Simulation summary

Crystal & Space group & Case & Theory & Remark & Result \\
\hline
ZrCoZnIn & F-43m & neutral In vacancy (V_In), 32-site supercell & HSEsol & - & density of states within about 0.4 eV of the Fermi level 0.609 states/eV per atom \\
Ru4NiAl5 & P4/mmm & Cu incorporated on the Ni sublattice (Cu_Ni), 1/4 substitution & PBEsol & - & density of states within about 0.4 eV of the Fermi level 0.605 states/eV per atom \\
VRhMn2Se8 & P-1 & - & LDA & - & density of states within about 0.4 eV of the Fermi level 0.595 states/eV per atom; spin polarisation near the Fermi level 24.41 %; largest spin moment on one atom 2.968 μB \\
Sr3MnN3 & P63/m & B incorporated on the N sublattice (B_N), 1/12 substitution & HSE06 & doubtful: the run may have ended in a false, metastable or unconverged electronic or spin state & density of states within about 0.4 eV of the Fermi level 0.090 states/eV per atom; spin polarisation near the Fermi level 59.91 % \\
Yb3PbO & Pm-3m & Sc incorporated on the Yb sublattice (Sc_Yb), doped with 8.33% scandium & revTPSS & - & density of states within about 0.4 eV of the Fermi level 0.297 states/eV per atom \\
Ba2AuIn3Al4 & P-4m2 & Si incorporated on the In sublattice (Si_In) (4-fold site), doped with 16.7% silicon & optB88-vdW & doubtful & density of states within about 0.4 eV of the Fermi level 0.337 states/eV per atom \\
Ti9MnGe7 & P3 & close dopant pair & HSE06 & - & density of states within about 0.4 eV of the Fermi level 0.419 states/eV per atom; spin polarisation near the Fermi level 0.55 %; net spin moment of the cell 4.583 μB; largest spin moment on one atom 4.020 μB \\
Mg2Pt5AsP & P4mm & - & HSE03 & - & density of states within about 0.4 eV of the Fermi level 0.227 states/eV per atom \\
ZrNi2Si2 & I4/mmm & Li incorporated on the Ni sublattice (Li_Ni), 1/10 substitution & N12 & - & density of states within about 0.4 eV of the Fermi level 0.512 states/eV per atom \\
Ti4MoC4N & R-3m & neutral H at an interstitial site (H_i), 40-site supercell & optB86b-vdW & - & density of states within about 0.4 eV of the Fermi level 0.296 states/eV per atom \\
Zr2Ni2GeSb & Fdd2 & Hf incorporated on the Zr sublattice (Hf_Zr), 1/8 substitution & optB88-vdW & - & density of states within about 0.4 eV of the Fermi level 0.407 states/eV per atom \\
La2Cu3Ga & Fmmm & - & PBEsol & - & density of states within about 0.4 eV of the Fermi level 0.826 states/eV per atom \\
Y2Ir3AuSi4 & C222 & - & rev-vdW-DF2 & - & density of states within about 0.4 eV of the Fermi level 0.524 states/eV per atom \\
Ti3Sn & Pm-3m & Cu incorporated on the Ti sublattice (Cu_Ti), 1/24 substitution & HSEsol & - & density of states within about 0.4 eV of the Fermi level 0.894 states/eV per atom \\
TiAl3 & P63/mmc & neutral Ti on the Al site (Ti_Al), 48-site supercell & optB88-vdW & - & density of states within about 0.4 eV of the Fermi level 0.585 states/eV per atom \\
La3Ir2PtSn3 & P31m & Bi incorporated on the Sn sublattice (Bi_Sn), 1/9 substitution & HSE06 & - & density of states within about 0.4 eV of the Fermi level 0.325 states/eV per atom \\
Mo3Zn & Pm-3n & - & HSE06 & - & density of states within about 0.4 eV of the Fermi level 0.519 states/eV per atom \\
HfCo4Ag & F-43m & Cu incorporated on the Ag sublattice (Cu_Ag), 1/4 substitution & PBEsol & - & density of states within about 0.4 eV of the Fermi level 1.224 states/eV per atom; spin polarisation near the Fermi level -57.22 %; net spin moment of the cell 17.64 μB; largest spin moment on one atom 1.279 μB \\
V3Ni & Pm-3n & - & PBEsol & - & density of states within about 0.4 eV of the Fermi level 1.334 states/eV per atom \\
Ta2TiSiC4 & P3m1 & Bi substituting for Ta (site 1 of 2), 1 in 8 & PBEsol & - & density of states within about 0.4 eV of the Fermi level 0.368 states/eV per atom \\
TiV7 & R-3m & neutral V-on-Ti antisite, 32-atom cell & PBEsol & - & density of states within about 0.4 eV of the Fermi level 1.664 states/eV per atom \\
Rh3NiAl4 & P4/mmm & Cu incorporated on the Rh sublattice (Cu_Rh) (14-fold site), 1/12 substitution & r²SCAN+rVV10 & - & density of states within about 0.4 eV of the Fermi level 0.334 states/eV per atom \\
Mn7CdO12 & Im-3 & neutral Cd on the Mn site (Cd_Mn) (6-fold site), 40-site supercell & r²SCAN+rVV10 & - & density of states within about 0.4 eV of the Fermi level 0.115 states/eV per atom; spin polarisation near the Fermi level 99.97 %; net spin moment of the cell 49 μB; largest spin moment on one atom 3.476 μB \\
YAuAl & Pnma & - & HSE06 & - & density of states within about 0.4 eV of the Fermi level 0.385 states/eV per atom \\